Simulation summary

CaCo2Os2B4 (#81) by PBE => volume per atom 12 Å^3/atom
Ta3W5MoAs (#129) by r2SCAN => volume per atom 16 Å^3/atom